Calculated properties

cubic perovskite potassium magnesium chloride by r²SCAN => bulk modulus 36 GPa
tetragonal Re2Ir3Zn in No. 123 by MACE-MPA-0 (machine-learned potential) => elastic constant C44 151.8 GPa, Poisson's ratio (Hill average) 0.265, longitudinal speed of sound in a polycrystal 5.018 km/s, transverse speed of sound in a polycrystal 2.838 km/s, elastic Debye temperature 385.3 K